Calculated properties

We ran r2SCAN meta-GGA on EuAgIn (Imm2, no. 44) and found that its formation energy is -0.5 eV atom⁻¹. We ran r2SCAN meta-GGA on cubic Laves phase Au2Pb and found that its reflection dip wavelength λ_dip is 580 nm and its reflectance at the local minimum of the reflection spectrum is 55 %. We ran r2SCAN meta-GGA on Pd2PtZn5 (I4/mmm, no. 139) and found that its average QTAIM atomic volume of Pd is 16.3 Å3, its average QTAIM atomic volume of Pt is 20.9 Å3 and its average QTAIM atomic volume of Zn is 11.8 Å3. We ran HSE06 hybrid DFT on Tm6RuO12 (R-3, no. 148) (remark: 4f levels left out) and found that its calculated bandgap is 0.9 eV.